## orthorhombic HfZr2C2 (Immm, #71)
hybrid DFT (HSE06) results
bulk modulus: 176 GPa

## trigonal SrCaAu2Si2 (P-3m1, #164)
DFT (r2SCAN) results
formation energy: -0.71 eV per atom